Calculated properties

According to ωB97M-V/SMD//B3LYP-D4 with 12 explicit outer waters, the aqueous half-reaction [AsO3(OH)]²⁻ + 2 H⁺ + 2 e⁻ ⇌ [AsO2(OH)]²⁻ + H2O (remark: the method's mean absolute error on like measurements is 0.19 V) has a standard-state reduction potential referenced to SHE of 0.10 V.

According to PBE0-D3(BJ)/SMD//B3LYP-D4 with no outer waters and a literature proton hydration energy, the aqueous half-reaction [VOCl2(OH)(H2O)2] + e⁻ ⇌ [VOCl2(OH)(H2O)]⁻ + H2O (remark: the same calculation in ωB97M-V/SMD missed its lab check; the method's mean absolute error on like measurements is 0.38 V) has a standard-state reduction potential referenced to SHE of 1.11 V.

According to r2SCAN-D4/SMD//B3LYP-D4 with no outer waters and a literature proton hydration energy, the aqueous half-reaction [MoOF4(H2O)]⁻ + e⁻ ⇌ [MoF4(OH)2]²⁻ (remark: the same calculation in ωB97M-V/SMD missed its lab check; the method's mean absolute error on like measurements is 0.26 V) has a standard-state reduction potential referenced to SHE of -1.14 V.

At the PBE0-D3(BJ)/SMD//B3LYP-D4 with no outer waters and a literature proton hydration energy level, the aqueous half-reaction [Cu(CH3O3S)(H2O)5]⁺ + e⁻ ⇌ [Cu(CH3O3S)(H2O)3] + 2 H2O (ligand, in any protonation state: methanesulfonate) (remark: the same calculation in ωB97M-V/SMD missed its lab check; the method's mean absolute error on like measurements is 0.38 V) shows a standard-state reduction potential referenced to SHE of 0.40 V.

According to PBE0-D3(BJ)/SMD//B3LYP-D4 with no outer waters and a literature proton hydration energy, the aqueous half-reaction [Cu(NH3)2(H2O)4]²⁺ + e⁻ ⇌ [Cu(NH3)2]⁺ + 4 H2O (remark: the same calculation in ωB97M-V/SMD missed its lab check; the method's mean absolute error on like measurements is 0.38 V) has a standard-state reduction potential referenced to SHE of 0.71 V.

At the PBE0-D3(BJ)/SMD//B3LYP-D4 with no outer waters and a literature proton hydration energy level, the aqueous half-reaction [PtCl3(OH)(H2O)2] + 2 e⁻ ⇌ [PtCl3(OH)]²⁻ + 2 H2O (remark: the same calculation in ωB97M-V/SMD missed its lab check; the method's mean absolute error on like measurements is 0.38 V) shows a standard-state reduction potential referenced to SHE of 0.83 V.

At the ωB97M-V/SMD//B3LYP-D4 with 12 explicit outer waters level, the aqueous half-reaction [RuF(OH)(H2O)4]²⁺ + H⁺ + e⁻ ⇌ [RuF(H2O)5]²⁺ (remark: the method's mean absolute error on like measurements is 0.19 V) shows a standard-state reduction potential referenced to SHE of 1.43 V.

According to ωB97M-V/SMD//B3LYP-D4 with 12 explicit outer waters, the aqueous half-reaction [VOCl2(OH)(H2O)2] + H⁺ + e⁻ ⇌ [VOCl2(H2O)3] (remark: the method's mean absolute error on like measurements is 0.19 V; a species may have a lower form) has a standard-state reduction potential referenced to SHE of 1.53 V.

At the ωB97M-V/SMD//B3LYP-D4 with no outer waters level, the aqueous half-reaction [Cu(OH)3(H2O)]⁻ + H⁺ + e⁻ ⇌ [Cu(OH)2]⁻ + 2 H2O (remark: this method missed its lab check; the method's mean absolute error on like measurements is 0.49 V) shows a standard-state reduction potential referenced to SHE of 1.08 V.

At the ωB97M-V/SMD//B3LYP-D4 with no outer waters level, the aqueous half-reaction [VO2(H2O)4]⁺ + H⁺ + e⁻ ⇌ [VO(OH)(H2O)4]⁺ (remark: this method missed its lab check; the method's mean absolute error on like measurements is 0.49 V) shows a standard-state reduction potential referenced to SHE of 1.19 V.

According to PBE0-D3(BJ)/SMD//B3LYP-D4 with 12 explicit outer waters, the aqueous half-reaction [MoO3F(OH)(H2O)]²⁻ + e⁻ ⇌ [MoO2F(OH)3]³⁻ (remark: the method's mean absolute error on like measurements is 0.19 V) has a standard-state reduction potential referenced to SHE of -0.87 V.

According to ωB97M-V/C-PCM//B3LYP-D4 with no outer waters and a literature proton hydration energy, the aqueous half-reaction [Cu(C3H4N2)2(H2O)4]²⁺ + e⁻ ⇌ [Cu(C3H4N2)2]⁺ + 4 H2O (ligand, in any protonation state: imidazole) (remark: the same calculation in ωB97M-V/SMD missed its lab check) has a standard-state reduction potential referenced to SHE of 1.02 V.

According to ωB97M-V/C-PCM//B3LYP-D4 with no outer waters, the aqueous half-reaction [VOF3(OH)(H2O)]⁻ + H⁺ + e⁻ ⇌ [VOF3(H2O)]⁻ + H2O (remark: the same calculation in ωB97M-V/SMD missed its lab check) has a standard-state reduction potential referenced to SHE of 1.16 V.

At the r2SCAN-D4/SMD//B3LYP-D4 with no outer waters and a literature proton hydration energy level, the aqueous half-reaction [Fe(H3SiO4)(H2O)5]²⁺ + e⁻ ⇌ [Fe(H3SiO4)(H2O)5]⁺ (ligand, in any protonation state: silicate) (remark: the same calculation in ωB97M-V/SMD missed its lab check; the method's mean absolute error on like measurements is 0.26 V) shows a standard-state reduction potential referenced to SHE of 0.43 V.

According to r2SCAN-D4/SMD//B3LYP-D4 with 12 explicit outer waters, the aqueous half-reaction [Fe(CN)(H2O)5]²⁺ + e⁻ ⇌ [Fe(CN)(H2O)5]⁺ (ligand, in any protonation state: cyanide) (remark: the method's mean absolute error on like measurements is 0.30 V; a structure keeps a stray imaginary mode) has a standard-state reduction potential referenced to SHE of 0.38 V.

According to r2SCAN-D4/SMD//B3LYP-D4 with 12 explicit outer waters, the aqueous half-reaction [CuO(H2O)4]⁺ + e⁻ ⇌ [Cu(OH)2(H2O)3] (remark: the method's mean absolute error on like measurements is 0.30 V) has a standard-state reduction potential referenced to SHE of 1.94 V.